A C atom (in C3H10N, which has no bond to the surface; bonded to 3 H and C) of reacted HNEtMe (turned into C3H10N (with H from the slab, with no bond to the surface)) on amorphous SiO2 with 4.1 OH per nm² (coverage 0.69 per nm²) was studied in r2SCAN on r2SCAN+rVV10 geometries (remark: one small patch, and a learned potential made the glass; the surface is metastable, as it has a lower form; other products may be lower), where its net Bader charge of the carbon atom in the ground state equals -0.02 e, its atoms-in-molecules (AIM) charge on C with the core vacancy present and its charge counted equals -1.11 e and its Bader electrons gained by the adsorbate upon core-hole creation (overestimates the charge transfer) equals 0.06.